compound & space group & system & method & result \\
\hline
SnGeSi4N8 & Pm & neutral Si vacancy (site 1 of 4), 28-atom cell & r²SCAN & calculated largest spacing between adjacent energy levels near the Fermi level 1.255 eV; calculated highest occupied to lowest unoccupied eigenvalue gap 0.091 eV \\
NiSi & - & (100) film, about 10 Å thick, with Al for the outermost Si & PBEsol & WF 4.2 eV \\
AlAs$_3$Ga$_2$ & P3m1, no. 156 & (11$\bar{2}$0) facet, film thickness 10.2 Å & PBE+D3(BJ) & CBM depth below vacuum 4.2 eV \\
MgNaO$_4$V & Cmcm, no. 63 & - & CHGNet 0.3.0 (machine-learned potential) & compression modulus 83 GPa \\